With PBEsol, we obtain for Zr4SiC2Sb (space group P-6m2) an energy of formation of -0.87 eV/atom.